Relaxed structures from a DFT study of these cases:
- the reaction Fe* + 2 HCl(g) + 2 NH3(g) → FeCl2(NH3)2(g) + H2(g) at the added Fe atom (originally bonded to 4 Fe) on Fe(110) with an adatom
- the etch reaction Fe(s) + 2 HCl(g) + 2 NH3(g) → FeCl2(NH3)2(g) + H2(g) of bulk Fe (Im-3m)

They can include metastable forms and reference structures, such as a clean host or a free molecule. Learned potentials proposed many of the starting structures, and made any amorphous part.

A slab (2 Cl, 76 Fe, 6 H and 2 N atoms, net moment 212.6 μB), relaxed in r2SCAN+rVV10 with the first 25 atoms held:
86
Lattice="14.2745 0 0 7.1372 10.0936 0 0 0 25" pbc="T T F"
Fe 0 0 6
Fe 2.855 0 6
Fe 5.71 0 6
Fe 8.565 0 6
Fe 11.42 0 6
Fe 1.427 2.019 6
Fe 4.282 2.019 6
Fe 7.137 2.019 6
Fe 9.992 2.019 6
Fe 12.847 2.019 6
Fe 2.855 4.037 6
Fe 5.71 4.037 6
Fe 8.565 4.037 6
Fe 11.42 4.037 6
Fe 14.274 4.037 6
Fe 4.282 6.056 6
Fe 7.137 6.056 6
Fe 9.992 6.056 6
Fe 12.847 6.056 6
Fe 15.702 6.056 6
Fe 5.71 8.075 6
Fe 8.565 8.075 6
Fe 11.42 8.075 6
Fe 14.274 8.075 6
Fe 17.129 8.075 6
Fe 1.425 0.001 8.002
Fe 4.286 0.002 8.009
Fe 7.135 0.003 8.006
Fe 2.86 2.017 7.992
Fe 5.713 2.024 8.004
Fe 8.553 2.017 7.983
Fe 11.428 2.014 7.99
Fe 14.27 2.011 8.014
Fe 4.278 4.042 7.99
Fe 7.14 4.044 8.01
Fe 9.987 4.037 7.972
Fe 12.868 4.035 7.962
Fe 15.698 4.032 8.006
Fe 5.712 6.058 8.009
Fe 8.565 6.063 8.028
Fe 11.426 6.058 7.989
Fe 14.273 6.055 8.002
Fe 17.122 6.055 8.005
Fe 7.137 8.075 8.011
Fe 10 8.078 7.998
Fe 12.853 8.078 7.992
Fe 15.691 8.075 7.993
Fe 18.547 8.072 8.003
Fe 17.126 10.091 8
Fe 19.982 10.088 8.034
Fe 11.471 4.016 9.909
Fe 5.727 0.017 10.013
Fe 4.275 2.007 10.002
Fe 7.161 2.03 10.018
Fe 1.452 2.051 9.978
Fe 9.966 2.051 9.965
Fe 2.869 4.047 10.005
Fe 5.683 4.008 9.987
Fe 8.578 4.037 10.013
Fe 14.235 4.03 10.01
Fe 15.676 6.032 10.011
Fe 4.29 6.065 10.004
Fe 10.09 6.055 10.042
Fe 12.836 6.066 10.003
Fe 17.084 8.047 9.987
Fe 8.593 8.058 9.988
Fe 11.439 8.099 9.987
Fe 14.263 8.07 10.003
Fe 19.971 8.091 9.996
Fe 9.978 10.088 10.01
Fe 15.705 10.086 10.005
Fe 18.445 10.083 10.045
Fe 12.831 2.006 10.062
Fe 7.052 6.061 10.058
Fe 7.231 10.092 10.05
Cl 12.826 0.089 11.845
Fe 10.213 3.823 11.905
Cl 8.511 5.777 11.963
H 11.45 5.98 12.806
H 9.29 1.557 12.878
H 10.902 1.529 13.066
H 12.396 4.71 13.141
N 10.08 2.117 13.196
N 11.438 5.044 13.212
H 9.965 2.278 14.193
H 11.203 5.136 14.197

A slab (2 Cl, 76 Fe, 6 H and 2 N atoms, net moment 212.6 μB), relaxed in r2SCAN+rVV10 with the first 25 atoms held:
86
Lattice="14.2745 0 0 7.1372 10.0936 0 0 0 25" pbc="T T F"
Fe 0 0 6
Fe 2.855 0 6
Fe 5.71 0 6
Fe 8.565 0 6
Fe 11.42 0 6
Fe 1.427 2.019 6
Fe 4.282 2.019 6
Fe 7.137 2.019 6
Fe 9.992 2.019 6
Fe 12.847 2.019 6
Fe 2.855 4.037 6
Fe 5.71 4.037 6
Fe 8.565 4.037 6
Fe 11.42 4.037 6
Fe 14.274 4.037 6
Fe 4.282 6.056 6
Fe 7.137 6.056 6
Fe 9.992 6.056 6
Fe 12.847 6.056 6
Fe 15.702 6.056 6
Fe 5.71 8.075 6
Fe 8.565 8.075 6
Fe 11.42 8.075 6
Fe 14.274 8.075 6
Fe 17.129 8.075 6
Fe 1.426 0.001 8.002
Fe 4.287 0.002 8.009
Fe 7.135 0.002 8.005
Fe 2.86 2.017 7.992
Fe 5.713 2.024 8.005
Fe 8.553 2.018 7.984
Fe 11.429 2.014 7.99
Fe 14.27 2.01 8.013
Fe 4.278 4.042 7.99
Fe 7.14 4.045 8.011
Fe 9.987 4.038 7.972
Fe 12.867 4.034 7.963
Fe 15.699 4.032 8.006
Fe 5.712 6.058 8.009
Fe 8.564 6.064 8.028
Fe 11.427 6.058 7.989
Fe 14.273 6.055 8.002
Fe 17.122 6.055 8.005
Fe 7.137 8.076 8.011
Fe 10 8.078 7.998
Fe 12.853 8.078 7.992
Fe 15.691 8.075 7.994
Fe 18.547 8.072 8.003
Fe 17.127 10.091 7.999
Fe 19.982 10.088 8.034
Fe 11.473 4.017 9.909
Fe 5.729 0.018 10.011
Fe 4.273 2.007 10.003
Fe 7.164 2.031 10.024
Fe 9.965 2.05 9.962
Fe 1.452 2.051 9.977
Fe 2.871 4.047 10.005
Fe 5.682 4.008 9.985
Fe 8.585 4.04 10.018
Fe 14.235 4.031 10.009
Fe 15.677 6.033 10.01
Fe 4.29 6.066 10.004
Fe 10.091 6.058 10.043
Fe 12.837 6.066 10.003
Fe 17.085 8.047 9.989
Fe 8.594 8.058 9.989
Fe 11.441 8.1 9.986
Fe 14.263 8.069 10.005
Fe 19.971 8.093 9.996
Fe 7.232 10.092 10.05
Fe 9.978 10.088 10.01
Fe 15.704 10.085 10.001
Fe 18.444 10.084 10.046
Fe 12.833 2.005 10.06
Fe 7.051 6.062 10.058
Cl 12.829 0.089 11.842
Fe 10.221 3.82 11.906
Cl 8.507 5.783 11.959
H 9.558 1.412 12.67
H 11.371 6.016 12.834
H 12.384 4.784 13.112
N 10.112 2.103 13.18
N 11.413 5.071 13.215
H 11.027 1.678 13.314
H 9.68 2.226 14.092
H 11.197 5.125 14.207

A slab (2 Cl, 76 Fe, 6 H and 2 N atoms, net moment 212.5 μB), relaxed in r2SCAN+rVV10 with the first 25 atoms held:
86
Lattice="14.2745 0 0 7.1372 10.0936 0 0 0 25" pbc="T T F"
Fe 0 0 6
Fe 2.855 0 6
Fe 5.71 0 6
Fe 8.565 0 6
Fe 11.42 0 6
Fe 1.427 2.019 6
Fe 4.282 2.019 6
Fe 7.137 2.019 6
Fe 9.992 2.019 6
Fe 12.847 2.019 6
Fe 2.855 4.037 6
Fe 5.71 4.037 6
Fe 8.565 4.037 6
Fe 11.42 4.037 6
Fe 14.274 4.037 6
Fe 4.282 6.056 6
Fe 7.137 6.056 6
Fe 9.992 6.056 6
Fe 12.847 6.056 6
Fe 15.702 6.056 6
Fe 5.71 8.075 6
Fe 8.565 8.075 6
Fe 11.42 8.075 6
Fe 14.274 8.075 6
Fe 17.129 8.075 6
Fe 4.287 0.003 8.005
Fe 7.11 0.005 7.961
Fe 10 0.001 7.966
Fe 2.856 2.018 7.984
Fe 5.712 2.027 8.015
Fe 8.549 2.022 7.987
Fe 11.434 2.019 7.994
Fe 14.275 2.015 8.011
Fe 4.285 4.04 8.004
Fe 7.137 4.041 8.034
Fe 9.992 4.033 8.001
Fe 12.852 4.033 8.007
Fe 15.702 4.035 8.01
Fe 11.431 6.049 7.991
Fe 14.273 6.05 8.003
Fe 5.71 6.053 8.008
Fe 8.57 6.055 8.009
Fe 17.121 6.058 7.998
Fe 7.141 8.074 8.006
Fe 10.004 8.073 7.993
Fe 12.851 8.072 8.005
Fe 15.681 8.075 7.977
Fe 18.563 8.07 8.005
Fe 8.563 10.09 8.001
Fe 19.99 10.089 8.022
Fe 8.509 0.004 9.891
Fe 5.741 0.002 10.016
Fe 1.461 2.043 9.985
Fe 4.258 1.992 9.982
Fe 9.986 1.979 9.963
Fe 5.619 4.037 10.05
Fe 8.672 4.048 10.046
Fe 11.419 4.022 9.997
Fe 14.255 4.031 10.011
Fe 2.874 4.057 10.007
Fe 15.698 6.047 10.003
Fe 7.123 6.054 10.003
Fe 10.045 6.066 9.986
Fe 12.846 6.06 10
Fe 18.537 6.091 9.994
Fe 8.586 8.04 9.984
Fe 5.738 8.06 10.035
Fe 11.44 8.089 9.996
Fe 14.282 8.067 10.036
Fe 17.073 8.092 9.975
Fe 7.228 10.089 10.045
Fe 9.976 10.078 10.002
Fe 18.499 10.073 10.032
Fe 7.148 2.019 10.062
Fe 12.842 2.015 10.051
Cl 7.163 3.928 11.846
Cl 12.891 0.058 11.89
Fe 16.91 10.081 11.868
H 17.015 7.579 12.589
H 10.606 2.272 12.853
H 8.993 2.245 13.035
N 9.834 1.687 13.171
N 16.945 8.403 13.194
H 16.089 8.287 13.73
H 17.731 8.361 13.837
H 9.952 1.535 14.169

A molecule (2 Cl, 1 Fe, 6 H and 2 N atoms, net moment 4 μB), relaxed in r2SCAN+rVV10:
11
pbc="F F F"
Fe -0.36 0.626 0.251
Cl -2.039 1.05 -1.127
Cl 0.703 1.294 2.076
N 1.272 0.775 -1.142
H 1.63 -0.077 -1.558
H 2.043 1.23 -0.664
H 0.974 1.376 -1.903
N -0.957 -1.332 0.913
H -0.48 -2.139 0.528
H -1.944 -1.438 0.704
H -0.842 -1.364 1.921

A molecule (2 Cl, 1 Fe, 6 H and 2 N atoms, net moment 4 μB), relaxed in r2SCAN+rVV10:
11
pbc="F F F"
Fe 0.305 0.083 -0.58
Cl 1.712 1.769 -0.253
Cl -0.533 -1.416 -1.983
N 1.221 -1.284 0.789
H 2.118 -1.552 0.396
H 0.682 -2.133 0.912
H 1.407 -0.881 1.7
N -1.503 1.198 -0.263
H -2.165 0.82 0.405
H -1.985 1.259 -1.154
H -1.261 2.139 0.029
